Computed values

| crystal | symmetry | functional | volume [Å³ per atom] |
|---|---|---|---|
| monoclinic KSb<sub>5</sub>S<sub>8</sub> | Pc | AM05 | 26.2 |